Computed values

## TaN (tantalum(III) nitride) [P6̄m2], cleavage on the (11-20) plane, WC structure, interlayer spacing of 1.47 Å at the cut, mixed Ta/N termination on both faces
r²SCAN results
remark: r2SCAN probably overstates the clean faces' magnetism
cohesive stress at a rigid separation of 1.05 Å: 46.8 GPa
cohesive stress at a rigid separation of 1.4 Å: 19.9 GPa
cohesive stress at a rigid separation of 1.9 Å: 6.52 GPa
cohesive stress at a rigid separation of 2.6 Å: 2.20 GPa
cohesive stress at a rigid separation of 3.6 Å: 0.77 GPa

## IrAl [Pm3̄m], cleavage on the (100) plane, cleaved between atomic layers 1.50 Å apart, one surface Al-terminated and the other Ir-terminated
r²SCAN results
cohesive stress at a rigid separation of 0.15 Å: 21.1 GPa
cohesive stress at a rigid separation of 0.3 Å: 31.1 GPa
cohesive stress at a rigid separation of 0.45 Å: 36.0 GPa
cohesive stress at a rigid separation of 0.6 Å: 37.3 GPa
cohesive stress at a rigid separation of 0.67 Å: 37.4 GPa
cohesive stress at a rigid separation of 0.8 Å: 36.9 GPa

## Ru (elemental ruthenium) [Fm3̄m], cleavage on the (110) plane, split where the atomic layer spacing is 1.34 Å
r²SCAN results
cohesive stress at a rigid separation of 0.15 Å: 22.0 GPa
cohesive stress at a rigid separation of 0.3 Å: 33.2 GPa
cohesive stress at a rigid separation of 0.45 Å: 37.8 GPa
cohesive stress at a rigid separation of 0.55 Å: 38.5 GPa
cohesive stress at a rigid separation of 0.6 Å: 38.3 GPa
cohesive stress at a rigid separation of 0.8 Å: 36.0 GPa

## Al (aluminium) [Fm3̄m], cleavage through a sheet of Si on Al sites in the (111) plane, Γ_Si = 3.63 nm⁻² (1 per 4 primitive 2D cells), cell charge q = 0, cleaved between atomic planes spaced by 2.30 Å
r²SCAN results
cohesive stress at a rigid separation of 0.25 Å: 10.9 GPa
cohesive stress at a rigid separation of 0.45 Å: 13.1 GPa
cohesive stress at a rigid separation of 0.65 Å: 12.3 GPa
cohesive stress at a rigid separation of 0.9 Å: 9.79 GPa
cohesive stress at a rigid separation of 1.4 Å: 5.60 GPa
cohesive stress at a rigid separation of 2.2 Å: 2.39 GPa